Simulation summary

According to GGA-PBEsol, HfZrTi₆Si₈ (No. 65) (remark: doubtful: the cell and its end members may not have kept one structure) has an energy relative to the composition-weighted average of HfTi₃Si₄ and ZrTi₃Si₄ in their Pmmm forms of 0.051 meV atom⁻¹.